hexagonal trilithium antimonide(11-20) surface [P6_3/mmc], 9.1 Å film
functional: HSE06@PBE
E_vac − E_CBM: 3.10 eV
measured: Li3Sb (hexagonal, P63/mmc): electron affinity 2.9 eV (n-type)

IrNiSi2 [Pmc21]
functional: PET-OMat-S (machine-learned potential)
ΔE_f: -0.58 eV atom⁻¹

CdMgZnO3 [Cm]
functional: MACE-MPA-0 (machine-learned potential)
bulk modulus: 104 GPa

orthorhombic CaZn4Pd [Cmmm]
functional: PET-OMat-S (machine-learned potential)
shear modulus (VRH average): 34.14 GPa
modulus of elasticity (Hill average): 88.38 GPa
highest phonon frequency at q = 0 for the cell used in the calculation: 222.2 cm^-1
mixing enthalpy with respect to P6/mmm CaPd5 and P6/mmm CaZn5: -164.4 meV atom⁻¹
Poisson's ratio (Hill): 0.295
polycrystalline P-wave velocity: 4.301 km/s

monoclinic SnGe2Si3N8 [Pm]
functional: DFT-PBEsol
a-axis length: 7.790 Å
b lattice parameter: 3.045 Å
c-axis length: 7.923 Å
β (conventional cell): 117.8 deg

monoclinic TaNb3P2N2 [Pm]
functional: HSEsol
computed VBM–CBM gap: 0.00 eV

Ga2SeS, freestanding sheet
functional: DFT (LDA)
remark: doubtful
E_vac − E_CBM: 3.63 eV

Cu2AgTeS3Cl [Cm]
functional: PET-OMat-S+D3(BJ) (machine-learned potential)
volume: 20.7 Å3/atom

trigonal Si2GeSn [P3m1], H_i^{×}, 36-atom cell, from the pure elements
functional: PET-OMAD-S (machine-learned potential)
E_f: 0.81 eV

monoclinic Zr2GeSiO8 [P2/m]
functional: DFT-r2SCAN
remark: doubtful: the cell and its end members may not have kept one structure
mixing enthalpy with respect to P2/m Ge3SiO8 and P2/m Zr3SiO8: 61.11 meV atom⁻¹

rhombohedral MgCdSe2 [R3m]
functional: DFT-PBE
volume: 28.3 Å3/atom

orthorhombic sodium metatantalate(001) surface [Pnma], 5.5 Å film
functional: MACE-MPA-0 (machine-learned potential)
surface energy per unit area: 0.83 J/m^2